Calculated properties

[PBEsol] cubic Cd7Al (Fm-3m): volume = 20.6 Å³ per atom
[r²SCAN] monoclinic Cu2Ni3Sn2 (C2/m): volume = 15.7 Å³ per atom